Computed values

gaseous HfCl4(PH3)⁻, doublet, anion of: tetrachloro(phosphine)hafnium by ωB97X-D3(BJ) → length of the shortest bond between central Hf and ligand Cl 2.425 Å, longest Hf–Cl distance from the central atom to a ligand 2.443 Å, Hf–P separation 2.645 Å, smallest Cl–Hf–Cl valence angle 94 °, maximum Cl-Hf-Cl angle 154 °, narrowest Cl–Hf–P angle 81 °
gaseous HfCl2(NH3), name: amminedichlorohafnium by ωB97X-D3(BJ) → length of the shortest bond between central Hf and ligand Cl 2.325 Å, longest Hf–Cl distance from the central atom to a ligand 2.376 Å, Hf–N separation 2.524 Å, angle Cl-Hf-Cl 131 °, narrowest Cl–Hf–N angle 79 °, maximum Cl-Hf-N angle 150 °
gaseous HfCl3(OEt)⁻, doublet, anion of: trichloro(ethoxo)hafnium by ωB97X-D3(BJ) → length of the shortest bond between central Hf and ligand Cl 2.447 Å, longest Hf–Cl distance from the central atom to a ligand 2.453 Å, Hf–O separation 1.941 Å, smallest Cl–Hf–Cl valence angle 93 °, maximum Cl-Hf-Cl angle 147 °, narrowest Cl–Hf–O angle 95 °
gaseous HfCl3(StBu)⁺, doublet, cation of: (tert-butanethiolato)trichlorohafnium by ωB97X-D3(BJ) → length of the shortest bond between central Hf and ligand Cl 2.276 Å, longest Hf–Cl distance from the central atom to a ligand 2.291 Å, Hf–S separation 2.593 Å, smallest Cl–Hf–Cl valence angle 112 °, maximum Cl-Hf-Cl angle 116 °, narrowest Cl–Hf–S angle 99 °